Relaxed structures from a DFT study of these cases:
- the etch step (*Ge)3GeH + Br2(g) → (*Ge)3GeBr + HBr(g) (Br2 replacing H) on Ge(111), with one H on each top Ge atom
- the etch step Br2(g) → Br (on a further H) + Br (on the site's own Ge and its neighbour H), with the surface's Ge-H (the named bond) parted, which frees HBr (the first reaction of Br2 near the Ge-H end group's bond of (*Ge)3GeH) on Ge(111), with one H on each top Ge atom

They can include metastable forms, forms that only their symmetry keeps from distorting, and reference structures, such as a clean host or a free molecule. Many lattices were held, and may come from another functional. Learned potentials proposed many of the starting structures, and made any amorphous part.

A slab (2 Br, 54 Ge and 18 H atoms), relaxed in r2SCAN+rVV10 with the first 27 atoms held:
74
Lattice="11.9997 0 0 -5.9999 10.3921 0 0 0 27.5" pbc="T T F"
H 0 0 6
H 4 0 6
H 8 0 6
H -2 3.464 6
H 2 3.464 6
H 6 3.464 6
H -4 6.928 6
H 0 6.928 6
H 4 6.928 6
Ge 0 0 7.541
Ge 4 0 7.541
Ge 8 0 7.541
Ge -2 3.464 7.541
Ge 2 3.464 7.541
Ge 6 3.464 7.541
Ge -4 6.928 7.541
Ge 0 6.928 7.541
Ge 4 6.928 7.541
Ge 0 2.309 8.358
Ge 4 2.309 8.358
Ge 8 2.309 8.358
Ge -2 5.773 8.358
Ge 2 5.773 8.358
Ge 6 5.773 8.358
Ge -4 9.237 8.358
Ge 0 9.237 8.358
Ge 4 9.237 8.358
Ge 0.004 2.311 10.797
Ge 4.001 2.312 10.795
Ge 8.004 2.313 10.794
Ge -1.998 5.772 10.796
Ge 2.004 5.772 10.797
Ge 6.004 5.775 10.798
Ge -3.992 9.244 10.795
Ge -0.007 9.24 10.789
Ge 4.003 9.24 10.795
Ge 2.004 1.159 11.626
Ge 6.005 1.154 11.603
Ge 10.005 1.156 11.616
Ge 0.004 4.619 11.62
Ge 4.007 4.62 11.624
Ge 8.004 4.62 11.622
Ge -1.998 8.08 11.619
Ge 1.999 8.086 11.597
Ge 6.008 8.087 11.609
Ge 6.004 1.157 14.038
Ge 1.976 8.105 14.039
Ge 2.009 1.161 14.07
Ge 10.007 1.16 14.059
Ge 0.009 4.621 14.063
Ge 4.016 4.603 14.075
Ge 8.008 4.618 14.064
Ge -2.001 8.084 14.062
Ge 6.03 8.101 14.056
Ge 4 6.946 14.75
Ge 4.014 0.002 14.841
Ge 8.003 0.013 14.84
Ge 0.001 6.93 14.846
Ge 0.007 0.01 14.856
Ge 6.023 3.448 14.857
Ge -1.989 3.467 14.852
Ge 2.007 3.469 14.862
Ge -3.992 6.922 14.858
H 3.941 7.047 16.345
H 0.007 -0.001 16.404
H 4.027 0.003 16.389
H 7.995 0.005 16.388
H 6.052 3.377 16.398
H -1.983 3.462 16.399
H 2.014 3.466 16.41
H -3.99 6.93 16.405
H 0.015 6.938 16.394
Br 4.681 5.777 17.687
Br 5.519 4.33 19.389

A slab (2 Br, 54 Ge and 18 H atoms), relaxed in r2SCAN+rVV10 with the first 27 atoms held:
74
Lattice="11.9997 0 0 -5.9999 10.3921 0 0 0 27.5" pbc="T T F"
H 0 0 6
H 4 0 6
H 8 0 6
H -2 3.464 6
H 2 3.464 6
H 6 3.464 6
H -4 6.928 6
H 0 6.928 6
H 4 6.928 6
Ge 0 0 7.541
Ge 4 0 7.541
Ge 8 0 7.541
Ge -2 3.464 7.541
Ge 2 3.464 7.541
Ge 6 3.464 7.541
Ge -4 6.928 7.541
Ge 0 6.928 7.541
Ge 4 6.928 7.541
Ge 0 2.309 8.358
Ge 4 2.309 8.358
Ge 8 2.309 8.358
Ge -2 5.773 8.358
Ge 2 5.773 8.358
Ge 6 5.773 8.358
Ge -4 9.237 8.358
Ge 0 9.237 8.358
Ge 4 9.237 8.358
Ge 0.003 2.307 10.793
Ge 4 2.307 10.795
Ge 8.001 2.31 10.797
Ge -1.999 5.772 10.797
Ge 1.999 5.775 10.795
Ge 6.005 5.771 10.797
Ge -3.997 9.239 10.795
Ge -0.005 9.241 10.795
Ge 3.998 9.238 10.795
Ge 2.002 1.153 11.62
Ge 6.002 1.157 11.618
Ge 10.004 1.154 11.612
Ge 0.004 4.615 11.611
Ge 4.002 4.618 11.61
Ge 8.005 4.617 11.626
Ge -2 8.08 11.619
Ge 1.996 8.085 11.611
Ge 6.002 8.082 11.609
Ge 2.005 1.151 14.065
Ge 6.004 1.155 14.062
Ge 10.005 1.152 14.054
Ge 0.005 4.615 14.053
Ge 4.001 4.595 14.059
Ge 8.006 4.616 14.071
Ge -1.997 8.08 14.063
Ge 1.971 8.099 14.058
Ge 6.021 8.092 14.057
Ge -1.99 3.458 14.849
Ge 3.993 6.932 14.764
Ge 0.003 0.002 14.857
Ge 8.008 0.009 14.856
Ge 1.999 3.459 14.858
Ge 6.008 3.461 14.858
Ge -3.993 6.923 14.857
Ge -0.003 6.915 14.856
Ge -1.993 10.388 14.852
H 8.016 0.014 16.401
H -1.982 3.454 16.399
H 2.002 3.459 16.406
H 6 3.458 16.406
H -3.995 6.932 16.405
H -0.004 6.904 16.4
H -5.995 10.391 16.405
H -1.985 10.384 16.402
Br 3.97 6.949 17.127
Br 0.953 8.676 18.812
H -0.175 9.293 19.422

A slab (2 Br, 54 Ge and 18 H atoms), relaxed in r2SCAN+rVV10 with the first 27 atoms held:
74
Lattice="11.9997 0 0 -5.9999 10.3921 0 0 0 27.5" pbc="T T F"
H 0 0 6
H 4 0 6
H 8 0 6
H -2 3.464 6
H 2 3.464 6
H 6 3.464 6
H -4 6.928 6
H 0 6.928 6
H 4 6.928 6
Ge 0 0 7.541
Ge 4 0 7.541
Ge 8 0 7.541
Ge -2 3.464 7.541
Ge 2 3.464 7.541
Ge 6 3.464 7.541
Ge -4 6.928 7.541
Ge 0 6.928 7.541
Ge 4 6.928 7.541
Ge 0 2.309 8.358
Ge 4 2.309 8.358
Ge 8 2.309 8.358
Ge -2 5.773 8.358
Ge 2 5.773 8.358
Ge 6 5.773 8.358
Ge -4 9.237 8.358
Ge 0 9.237 8.358
Ge 4 9.237 8.358
Ge 0.005 2.308 10.795
Ge 3.997 2.296 10.796
Ge 8.001 2.32 10.796
Ge -2.008 5.778 10.798
Ge 1.996 5.767 10.791
Ge 6.013 5.771 10.799
Ge -3.995 9.232 10.809
Ge -0.026 9.245 10.789
Ge 4.015 9.243 10.794
Ge 1.999 1.149 11.634
Ge 6.008 1.157 11.609
Ge 10.001 1.158 11.608
Ge -0.005 4.618 11.611
Ge 4.006 4.617 11.593
Ge 8.006 4.621 11.646
Ge 1.999 8.091 11.55
Ge 5.998 8.071 11.645
Ge -2 8.076 11.651
Ge 6.001 1.164 14.049
Ge 10.019 1.166 14.049
Ge 1.969 8.12 13.989
Ge 2.011 1.147 14.081
Ge -0.001 4.611 14.054
Ge 4.023 4.554 14.055
Ge 8.015 4.714 14.089
Ge -2.057 8.064 14.103
Ge 6.161 8.065 14.124
Ge 4.031 6.94 14.547
Ge 8.015 0.019 14.822
Ge 9.984 3.475 14.843
Ge 0 6.932 14.806
Ge 0.001 -0.001 14.86
Ge 1.994 3.462 14.852
Ge 6.062 3.468 14.856
Ge -1.978 10.385 14.854
Ge -3.938 6.912 15.202
H 0 0.017 16.409
H 4.033 0.022 16.403
H 6 3.442 16.4
H -1.978 3.456 16.392
H 2.012 3.478 16.4
H 0.105 6.946 16.367
H 2.007 10.35 16.371
H 7.442 6.657 16.946
H 2.065 7.032 16.889
Br 3.464 6.874 17.245
Br 6.562 6.259 18.26

A slab (2 Br, 54 Ge and 18 H atoms), relaxed in r2SCAN+rVV10 with the first 27 atoms held:
74
Lattice="11.9997 0 0 -5.9999 10.3921 0 0 0 27.5" pbc="T T F"
H 0 0 6
H 4 0 6
H 8 0 6
H -2 3.464 6
H 2 3.464 6
H 6 3.464 6
H -4 6.928 6
H 0 6.928 6
H 4 6.928 6
Ge 0 0 7.541
Ge 4 0 7.541
Ge 8 0 7.541
Ge -2 3.464 7.541
Ge 2 3.464 7.541
Ge 6 3.464 7.541
Ge -4 6.928 7.541
Ge 0 6.928 7.541
Ge 4 6.928 7.541
Ge 0 2.309 8.358
Ge 4 2.309 8.358
Ge 8 2.309 8.358
Ge -2 5.773 8.358
Ge 2 5.773 8.358
Ge 6 5.773 8.358
Ge -4 9.237 8.358
Ge 0 9.237 8.358
Ge 4 9.237 8.358
Ge 0.001 2.31 10.797
Ge 3.999 2.308 10.794
Ge 8.001 2.312 10.796
Ge -2.002 5.772 10.795
Ge 2 5.77 10.796
Ge 6.004 5.774 10.799
Ge -3.999 9.244 10.795
Ge -0.006 9.241 10.788
Ge 4.007 9.241 10.797
Ge 2.001 1.158 11.626
Ge 6.001 1.154 11.608
Ge 10.002 1.157 11.619
Ge 0 4.618 11.617
Ge 4.003 4.616 11.615
Ge 8.002 4.618 11.626
Ge -2 8.083 11.603
Ge 2 8.084 11.592
Ge 6.007 8.083 11.621
Ge 5.996 1.158 14.047
Ge -2.004 8.083 14.04
Ge 1.964 8.104 14.034
Ge 2.004 1.153 14.071
Ge 10.003 1.157 14.064
Ge 0 4.615 14.06
Ge 4.004 4.595 14.063
Ge 8.001 4.618 14.072
Ge 6.024 8.088 14.071
Ge 3.984 6.935 14.743
Ge 7.997 0.01 14.843
Ge -0.01 6.926 14.836
Ge -1.992 10.385 14.844
Ge 0.001 0.002 14.859
Ge -1.998 3.464 14.86
Ge 1.998 3.462 14.86
Ge 6.01 3.455 14.86
Ge -3.98 6.924 14.861
H 3.891 6.975 16.347
H 6.018 3.405 16.404
H -1.993 3.462 16.408
H 2.005 3.467 16.408
H -3.908 6.946 16.403
H 0.001 6.943 16.385
H -1.981 10.374 16.393
H 1.99 10.38 16.392
H 6.004 10.382 16.408
Br 5.303 6.315 17.57
Br 6.961 5.536 19.109

A slab (2 Br, 54 Ge and 18 H atoms), relaxed in r2SCAN+rVV10 with the first 27 atoms held:
74
Lattice="11.9997 0 0 -5.9999 10.3921 0 0 0 27.5" pbc="T T F"
H 0 0 6
H 4 0 6
H 8 0 6
H -2 3.464 6
H 2 3.464 6
H 6 3.464 6
H -4 6.928 6
H 0 6.928 6
H 4 6.928 6
Ge 0 0 7.541
Ge 4 0 7.541
Ge 8 0 7.541
Ge -2 3.464 7.541
Ge 2 3.464 7.541
Ge 6 3.464 7.541
Ge -4 6.928 7.541
Ge 0 6.928 7.541
Ge 4 6.928 7.541
Ge 0 2.309 8.358
Ge 4 2.309 8.358
Ge 8 2.309 8.358
Ge -2 5.773 8.358
Ge 2 5.773 8.358
Ge 6 5.773 8.358
Ge -4 9.237 8.358
Ge 0 9.237 8.358
Ge 4 9.237 8.358
Ge -0.003 2.308 10.795
Ge 4 2.307 10.788
Ge 8.005 2.306 10.796
Ge -1.999 5.773 10.796
Ge 1.996 5.776 10.797
Ge 6.004 5.775 10.797
Ge -3.996 9.237 10.794
Ge -0.001 9.237 10.794
Ge 4.001 9.238 10.798
Ge 2.003 1.156 11.604
Ge 6 1.155 11.604
Ge 10.003 1.151 11.63
Ge 0.001 4.616 11.618
Ge 4.001 4.618 11.601
Ge 8.003 4.615 11.614
Ge -1.997 8.08 11.619
Ge 2.001 8.085 11.62
Ge 6.004 8.085 11.617
Ge 2.002 1.148 14.041
Ge 6.002 1.147 14.04
Ge 4.004 4.573 14.045
Ge 10.003 1.151 14.076
Ge 0.001 4.617 14.062
Ge 8.007 4.616 14.057
Ge -1.998 8.082 14.064
Ge 1.987 8.095 14.071
Ge 6.019 8.095 14.067
Ge 4.003 0.002 14.841
Ge 1.997 3.449 14.845
Ge 6.015 3.448 14.842
Ge 4.005 6.906 14.754
Ge 0.011 0.01 14.861
Ge 7.996 0.011 14.861
Ge -1.995 3.461 14.856
Ge -3.994 6.92 14.855
Ge 0 6.922 14.858
H 4.007 0.009 16.39
H 0.071 0.052 16.403
H 7.944 0.055 16.404
H 2.014 3.443 16.394
H 6.006 3.443 16.39
H -1.995 3.463 16.404
H 4.009 6.806 16.361
H -3.994 6.918 16.404
H 0.005 6.921 16.407
Br 4.008 8.412 17.532
Br 4.003 10.32 18.979
